{"formula": "HfMo2S8", "sg": "P-3m1", "xc": "HSE06+D3", "me* [mₑ]": 0.66}